Calculated properties

Task: estimate the r2SCAN-D4//ωB97X-D3(BJ) result for gaseous NbCl4(OiPr) (name: tetrachloro(isopropoxo)niobium) (remark: not checked against measurements; the ion is at best metastable).
Answer: adiabatic ionization energy 9.34 eV

Task: estimate the ωB97M-V//ωB97X-D3(BJ) result for gaseous Mn(CO)2(OH2) (name: aquadicarbonylmanganese) (remark: not checked against measurements; spin-contaminated).
Answer: adiabatic ionization energy 5.38 eV

Task: estimate the ωB97M-V//ωB97X-D3(BJ) result for gaseous SbH2(NHtBu) (name: (tert-butylamido)dihydridoantimony) (remark: not checked against measurements; the ion is at best metastable).
Answer: adiabatic ionization energy 7.80 eV, electron affinity (adiabatic) -0.31 eV and VDE of the anion 0.96 eV

Q: What does B2GP-PLYP-D3(BJ)//ωB97X-D3(BJ) give for gaseous Co(CO)2(NO)(SMe2) (name: dicarbonyl(dimethyl sulfide)(nitrosyl)cobalt) (remark: not checked against measurements)?
A: The adiabatic ionization energy is 6.83 eV, the vertical electron affinity is -0.19 eV, the AEA to a weakly bound anionic complex of fragments is 0.61 eV and the vertical detachment energy (VDE) of the anion as a loosely bound fragment complex is 2.03 eV.

Q: What does CCSD(T)//ωB97X-D3(BJ) give for gaseous AlCl2(NEt2) (name: dichloro(diethylamido)aluminium) (remark: not checked against measurements)?
A: The adiabatic ionization energy is 8.23 eV, the electron affinity (adiabatic) is 0.69 eV and the VDE of the anion is 1.80 eV.

Q: What does ωB97M-V//ωB97X-D3(BJ) give for gaseous SbMePh (name: methyl(phenyl)antimony) (remark: not checked against measurements)?
A: The adiabatic ionization energy is 7.07 eV.

Task: estimate the CCSD(T)//ωB97X-D3(BJ) result for gaseous BCl2(NC4H8) (name: dichloro(pyrrolidino)borane) (remark: not checked against measurements).
Answer: adiabatic ionization energy 8.94 eV